DFT results

HfPdSi (P21/m)
functional: DFT (r2SCAN)
states at Fermi level with spin-orbit coupling: 0.24 per eV per atom

WRu7 (P-6m2)
functional: DFT (r2SCAN)
remark: metallic, and in good metals electrons carry most of the heat
electronic thermal conductivity by Wiedemann Franz at 300 K: 51 W/(m K)
bulk over shear modulus: 1.70
longitudinal sound speed: 6.68 km/s
transverse sound speed: 3.84 km/s
mean sound speed: 4.26 km/s
Debye temperature: 529 K
minimum lattice thermal conductivity: 1.4 W/(m K)

FrMg4Bi2Sb (P4/mmm)
functional: r2SCAN shifted to the HSE06 gap + SOC
refractive index at long wavelengths: 3.12
electronic permittivity: 9.72
refractive index at 589 nm: 3.93
birefringence at long wavelengths: 0.034
birefringence at 589 nm: 0.037
onset of direct absorption at 1 per μm: 1.24 eV

SbSe2 (Cm)
functional: r2SCAN + SOC
valence spin splitting: 24 meV
valence spin splitting coefficient α: 0.62 eV Å
conduction spin splitting: 14 meV
conduction spin splitting coefficient α: 0.66 eV Å

La2Ti3VO10 (C222)
functional: r2SCAN+U
mean Bader charge (La): 2.16 e
mean Bader charge (Ti): 2.30 e
mean Bader charge (V): 1.81 e
mean Bader charge (O): -1.30 e

Rh2ZrAl (P4/mmm)
functional: DFT (r2SCAN)
permittivity at 633 nm (ε1): 3.3
permittivity at 633 nm (ε2): 19

ZnCoO3 (P-1)
functional: hybrid DFT (HSE06)
sizes of the largest moments within atomic spheres (Co): 0.92 μB

NaCrAsO (Pmma)
functional: DFT (r2SCAN)
states at the Fermi level per eV per atom of its element (Cr 3d): 0.64
states at the Fermi level per eV per atom of its element (As 4s): 0.010
states at the Fermi level per eV per atom of its element (As 4p): 0.35
states at the Fermi level per eV per atom of its element (O 2p): 0.21

Fe2Pd3Pt (Cmmm)
functional: DFT (r2SCAN)
states at Fermi level with spin-orbit coupling: 0.62 per eV per atom

Ba2CuAl7 (P-4m2)
functional: DFT (r2SCAN)
mean Bader charge (Ba): 1.14 e
mean Bader charge (Cu): -0.86 e
mean Bader charge (Al): -0.20 e

C2H4LiO5P (P21/c)
functional: r2SCAN+rVV10
mean electron effective mass: 7.00 m_e

BaCa2Cu2Ge2 (R-3m)
functional: DFT (r2SCAN)
field gradient Vzz (Ba): -6.17 ×10²¹ V/m²
field gradient's asymmetry (Ba): 0.00
quadrupole coupling size (Ba): 35.2 MHz
highest NQR line (Ba): 17.6 MHz
field gradient Vzz (Ca): 2.19 ×10²¹ V/m²
field gradient's asymmetry (Ca): 0.00